With TASK, we obtain for ordered CsNa$_{0.5}$Li$_{0.5}$GeF$_{6}$ (space group C2, monoclinic) an effective mass of electrons of 0.99 m₀. With rev-vdW-DF2, we obtain for a sheet of SnAsSe$_{3}$ (space group P6$_{3}$mc, hexagonal) (3 layers) an electronic density of states near the Fermi level (within about 0.2 eV) of 0.517 states/eV per atom. Calculations on a neutral Cu-site vacancy (VCu) in intermetallic CoNi$_{2}$CuAl$_{4}$ (space group R-3m, rhombohedral) (32-atom cell) with r2SCAN-L yield an electronic density of states near the Fermi level (within about 0.4 eV) of 0.379 states/eV per atom. Calculations on a Br substitutional on S (BrS) in ordered Sn$_{0.5}$Ge$_{0.5}$S$_{0.5}$Se$_{1.5}$ (space group P2$_{1}$/m, monoclinic) (1 in 4) with r2SCAN+D3(BJ) (remark: doubtful) yield a c of 12.71 Å.